DFT results

formula & system & method & remark & quadrupole coupling C_Q of ¹⁷O [MHz] & field-gradient asymmetry η \\
\hline
amorphous InGaZnO4 (cooled at 270 K/ps) & O atom (of a hydroxyl; neighbours In at 2.22 Å (which has 6 O), In at 2.24 Å (3 O), Zn at 2.24 Å (5 O); H at 0.967 Å; 0.97 Å from the defect) at interstitial H (charge -1; as a hydroxyl; nearest metals Zn at 2.5 Å, In at 2.5 Å, In at 2.7 Å, Zn at 2.7 Å and Zn at 2.8 Å) & DFT (r2SCAN) & such values missed their lab check; a learned potential made the glass; the structure isn't a minimum in HSE06; it may ionize in a larger cell; metals trap two of the electrons, and in HSE06 such forms are almost never as stable as charge +1; includes a lasting rearrangement of the glass & -6.11 & 0.34 \\